Formula; Space group; Case; Method; N(E) within ~0.4 eV of EF [states/eV per atom]; Average of the two in-plane principal stresses (tension taken as positive) [GPa]
Ti3Nb2V2N7; R3m; +0.75% biaxial strain in the (0001) plane; r2SCAN meta-GGA; 0.584; 3.429